Calculated properties

We ran HSE on the W-Y pair (WHf–YHf) in monoclinic HfO2 (No. 14) (charge -1, spin 1, about C1 symmetry, nucleus: Hf with 7 O at 2.04 to 2.23 Å, 3.4 Å from the atom with the most spin) (remark: hardly checked against measurements for such a metal; the isotropic part lacks core polarization) and found that its isotropic ¹⁷⁷Hf hyperfine coupling a is 5.17 MHz and its axial ¹⁷⁷Hf hyperfine coupling b (A∥ = a + 2b) is 0.18 MHz.
When the Ta-H pair (Ta_Hf–H_i) in ordered Hf0.5Zr0.5O2 (No. 7) (polar orthorhombic phase, Hf and Zr in alternate (001) planes, charge +1, spin 1/2, about C1 symmetry, nucleus: Hf with 7 O at 2.08 to 2.21 Å and 1 H at 2.44 Å, 3.85 Å from the atom with the most spin) is calculated with r2SCAN on HSE06 geometries (remark: hardly checked against measurements for such a metal; this charge is never the stable one; the isotropic part lacks core polarization), the isotropic ¹⁷⁷Hf hyperfine coupling a is 2.98 MHz and the axial ¹⁷⁷Hf hyperfine coupling b (A∥ = a + 2b) is 0.40 MHz.